Simulation summary

crystal; space group; case; theory; computed bandgap energy [eV]; experimental value
Hf2ZrS4Te2; P3m1, no. 156; P = 4 GPa; HSE06+D3(BJ); 0.00; -
TiAuZn; P-3m1; on the lattice of TiRhZn; HSE06 hybrid DFT; 0.00; -
K2H2Se; C2/c; on the lattice of K2H2Te; DD-RSH-CAM; 5.09; -
Sr4SnTe5; I4/mmm; -; HSE06 hybrid DFT; 1.22; -
Cd3ZnSe4; P3m1, no. 156; using the Cd3ZnS4 cell parameters; HISS; 2.39; -
AgHg2AlTe4; I-42m, no. 121; P = 6 GPa; DFT (PBEsol); 0.45; -
Sr2CaPbTe4; P2/m, no. 10; +1.5% strain along [001], no Poisson relaxation; RS-DDH; 2.89; -
Rh3Cu; P4/mmm, no. 123; -; HSE06 hybrid DFT; 0.00; -
SnGe3Si6; I-4m2, no. 119; uniaxial strain ∥ [110]: -1%; MGGAC; 0.92; -
Ga6PAs3Sb2; P-4m2, no. 115; -; HSE06 hybrid DFT; 0.90; -
CsYHgBr6; P312, no. 149; P = 2 GPa; DFT (PBEsol); 1.86; -
Rb2CdZnF6; Fm-3m, no. 225; -; HSE06 hybrid DFT; 5.63; -
alpha-MoB; -; -; OFR2; 0.00; band gap 0 eV (α, metallic, no gap)
W3VC4; Pmm2; -; HSE06 hybrid DFT; 0.00; -
Y3Sc2GaN6; P3m1; -; AM05; 0.23; -
delafossite YCuO2; R-3m, no. 166; uniaxial strain ∥ [11-20]: -1%; HISS; 4.47; unstrained YCuO2 (phase not stated): optical gap 3.5 eV